Simulation summary

Compound  Case  Functional  Remark  Result
gaseous Ti(SiH3)(NMe2)2  name: bis(dimethylamido)(silyl)titanium  ωB97M-V//ωB97X-D3(BJ)  not checked against measurements  adiabatic EA 0.88 eV
gaseous Cr(CO)4(CNMe)  name: tetracarbonyl(methyl isocyanide)chromium  B2GP-PLYP-D3(BJ)//ωB97X-D3(BJ)  not checked against measurements; spin-contaminated  adiabatic EA 0.98 eV; negative-ion vertical detachment energy 1.46 eV
gaseous V(SiH3)3  name: tris(silyl)vanadium  ωB97M-V//ωB97X-D3(BJ)  not checked against measurements  adiabatic electron affinity including structural rearrangement of the anion 2.74 eV
gaseous Mo(MeCp)(CO)  name: carbonyl(methylcyclopentadienyl)molybdenum  ωB97M-V//ωB97X-D3(BJ)  a ground state's spin is unsure  adiabatic EA 0.65 eV
gaseous FeF(CO)3  name: tricarbonylfluoroiron  ωB97M-V//ωB97X-D3(BJ)  not checked against measurements; unsure, as CCSD(T) disagrees; a ground state's spin is unsure; spin-contaminated  adiabatic EA 2.06 eV
gaseous Fe(acac)  name: (acetylacetonato)iron  r2SCAN-D4//ωB97X-D3(BJ)  a ground state's spin is unsure; this method's vertical and adiabatic electronic energies are in an impossible order, so at least one is poor  adiabatic EA 0.72 eV
gaseous GaMe2(PH3)  name: dimethyl(phosphine)gallium  B2GP-PLYP-D3(BJ)//ωB97X-D3(BJ)  not checked against measurements  adiabatic electron affinity (anion is a weakly bound complex of fragments) 0.75 eV; VDE of the anion (dissociated into weakly bound fragments) 1.36 eV
gaseous TaOI  name: iodooxotantalum  CCSD(T)//ωB97X-D3(BJ)  not checked against measurements; a ground state's spin is unsure; lacks much of the ion's spin-orbit lowering  adiabatic EA 2.05 eV
gaseous SbMe2(NHtBu)  name: (tert-butylamido)dimethylantimony  CCSD(T)//ωB97X-D3(BJ)  not checked against measurements; the ion is at best metastable  adiabatic EA -0.63 eV; negative-ion vertical detachment energy 0.75 eV